First-principles data

According to r²SCAN with HSE06's shift, non-crystalline Ge7Se73Te20 has a theoretical Tauc gap of 1.347 eV and a refractive index at 1550 nm of 2.862.

At the r²SCAN with HSE06's shift level, amorphous Ge50As16Se34 (remark: a learned potential made the glass; this method failed a lab check: Tauc gap, between like materials) shows a theoretical Tauc gap of 0.532 eV.